With r²SCAN, we obtain for EuScGe (I4/mmm, tetragonal) an E<sub>f</sub> of -0.75 eV atom⁻¹.
Calculations on Y<sub>2</sub>AuC (P6<sub>3</sub>/mmc, hexagonal) with r²SCAN yield a principal EFG component V<sub>zz</sub> at the Y site of 2.31 ×10²¹ V/m², an electric field gradient asymmetry η at the yttrium nucleus of 0.00, a principal EFG component V<sub>zz</sub> at the C site of 0.59 ×10²¹ V/m² and an electric field gradient asymmetry η at the carbon nucleus of 0.00.
With r²SCAN, we obtain for Pd2Pt3Cu2 (C2/m) an unscreened plasma energy of the conduction electrons of 4.59 eV, an unscreened plasma energy (minimum over polarisation directions) of 3.41 eV, a lowest plasmon excitation energy of 23.70 eV, a −ε′/ε″ (633 nm) of 0.66, a solar energy absorption of an opaque layer of 28 % and a daylight transmittance of a 10 nm film of 21 %.
With r2SCAN shifted to the HSE06 gap, we obtain for NaErP<sub>2</sub>S<sub>6</sub> (P-1, triclinic) a n(0) of 2.29, an ε<sub>∞</sub> of 5.26, a refractive index n (λ = 589 nm) of 2.39, a static electronic birefringence of 0.209, a double refraction for 589 nm light of 0.233 and a constringence of 18.
With r2SCAN shifted to the HSE06 gap, we obtain for Ba<sub>2</sub>In<sub>2</sub>O<sub>5</sub> (P4/mmm, tetragonal) a n(0) of 2.03, an ε<sub>∞</sub> of 4.12, a refractive index n (λ = 589 nm) of 2.15, a static electronic birefringence of 0.089, a double refraction for 589 nm light of 0.140 and an energy at which direct absorption first reaches 1 per micrometre of 2.33 eV.
With r²SCAN, we obtain for Ti<sub>8</sub>CN<sub>4</sub> (R-3m, rhombohedral) an unscreened plasma energy of the conduction electrons of 3.29 eV, an unscreened plasma energy (minimum over polarisation directions) of 2.88 eV, a lowest plasmon excitation energy of 14.67 eV, a solar energy absorption of an opaque layer of 44 %, a daylight transmittance of a 10 nm film of 24 % and a hyperbolic bandwidth of 0.00 eV.
With r2SCAN+rVV10 shifted to the HSE06 gap, we obtain for KLi<sub>2</sub>Br<sub>3</sub> (Immm, orthorhombic) an energy at which direct absorption first reaches 1 per micrometre of 5.65 eV, a calculated absorption onset relative to the band gap of 0.11 eV, an energy at which direct absorption first reaches 10 per micrometre of 6.55 eV, an absorption coefficient at 589 nm from direct transitions of 0.00 per μm and a limiting efficiency of a 0.5-micrometre-thick solar cell based on the direct absorption spectrum of 0.0 %.
Calculations on Sr2PdCuN (P4/mmm) with r²SCAN yield a real part of the dielectric constant at a wavelength of 633 nm of 7.9 and an imaginary part of the relative permittivity at 633 nm of 14.
Calculations on MgSO<sub>3</sub>·6H<sub>2</sub>O (R3, rhombohedral) with r2SCAN+rVV10 yield a principal EFG component V<sub>zz</sub> at the Mg site of 0.045 ×10²¹ V/m², an electric field gradient asymmetry η at the magnesium nucleus of 0.00, a modulus of the magnesium nuclear quadrupole coupling e²Qq/h of 0.216 MHz, a highest ν<sub>NQR</sub>(Mg) of 0.065 MHz, a principal EFG component V<sub>zz</sub> at the S site of -21.5 ×10²¹ V/m² and an electric field gradient asymmetry η at the sulfur nucleus of 0.00.
Calculations on Ba<sub>2</sub>AgAu<sub>6</sub>Si (R-3m, rhombohedral) with r²SCAN (remark: metallic, and in good metals electrons carry most of the heat) yield a B/G of 3.86, a longitudinal sound velocity of 2.99 km/s, a S-wave velocity V<sub>S</sub> of 1.31 km/s, a mean acoustic wave velocity of 1.48 km/s, a Debye temperature θ<sub>D</sub> of 151 K and a minimum lattice contribution to the thermal conductivity of 0.37 W/m·K.
With HSE06, we obtain for Fr<sub>4</sub>CaMg<sub>3</sub>F<sub>12</sub> (R-3m, rhombohedral) a calculated direct gap E<sub>g</sub>^dir of 8.47 eV, a calculated E<sub>gap</sub> with SO coupling of 7.95 eV and a calculated lowest direct bandgap including spin-orbit interaction of 7.95 eV.
Calculations on Na4CdU3N8 (R-3m) with r2SCAN with spin–orbit coupling yield a r²SCAN bandgap including SOC of 0.89 eV.
Calculations on BaLa<sub>2</sub>CoO<sub>5</sub> (Immm, orthorhombic) with r2SCAN+U yield an energy offset ΔE to the next same-spin valence band of 0.20 eV.
Calculations on BaLuCuSe<sub>3</sub> (Cmcm, orthorhombic) with HSE06 yield a calculated direct gap E<sub>g</sub>^dir of 2.07 eV and a calculated E<sub>gap</sub> with SO coupling of 1.68 eV.
Calculations on Ir<sub>2</sub>TiGe (I4/mmm, tetragonal) with r²SCAN yield a ρλ along the worst axis of 63.4 ×10⁻¹⁶ Ω m².
Calculations on Ge<sub>2</sub>Te<sub>2</sub>S (Cmc2<sub>1</sub>, orthorhombic) with r2SCAN+rVV10 yield a Ge 4s orbital occupancy per atom of 1.8, a centre of gravity of the occupied Ge 4s states with respect to the Fermi energy of -7.40 eV, a Ge 4p orbital occupancy per atom of 2.2, a Te 5s orbital occupancy per atom of 1.8, a centre of gravity of the occupied Te 5s states with respect to the Fermi energy of -11.24 eV and a Te 5p orbital occupancy per atom of 4.0.